First-principles data

HSE06 hybrid DFT run on polar orthorhombic HfO₂ in Pca2₁, point defect N_O, charge +2, spin 1/2, on the O site with 3 Hf at a mean 2.10 Å, about C1 symmetry, nucleus: Hf with 7 O at 2.03 to 2.42 Å, 3.22 Å from the atom with the most spin (remark: the electron may be partly the host's own; the isotropic part lacks core polarization) finished: smallest-magnitude principal value of the ¹⁷⁷Hf hyperfine tensor = 16.1 MHz, ¹⁷⁷Hf A-tensor eigenvalue of intermediate magnitude = 16.3 MHz, ¹⁷⁷Hf principal hyperfine coupling constant (largest in magnitude) = 22.4 MHz